Computed values

compound & case & theory & remark & saturation coverage (until sites run out or further molecules gain over 0.6 eV less than the first) [molecules per nm²] \\
\hline
a-SiO$_2$ with an OH site density of 4.1 sites/nm² & inhibitor layer of 1,3-dimethylimidazol-2-ylidene (bound by IMe + H* → C5H9N2*), slab cell with a surface area of 1.45 nm² & rev-vdW-DF2//r2SCAN+rVV10 & r2SCAN+rVV10 missed its lab check on layers' densities and losses; one more molecule would fit; one patch of a glass that a learned potential made; the slab has a lower form & 0.7 \\